- La2NiRuO6 in P21/c: r²SCAN+U max. atomic moment 1.66 Bohr magnetons, μ0M 0.00 T, E(lowest non-FM order) − E(FM) -13 meV per magnetic atom
- Ca₂NbWO₆ (calcium niobium tungsten oxide) in No. 14: r2SCAN meta-GGA max. atomic moment 0.99 Bohr magnetons, μ0M 0.00 T, E(lowest non-FM order) − E(FM) -139.7 meV per magnetic atom